Calculated properties

Task: estimate the PBE result for a sheet of Sb2SeS2.
Answer: mixing energy relative to isostructural Sb2Se3 and Sb2S3 sheets 17.76 meV atom⁻¹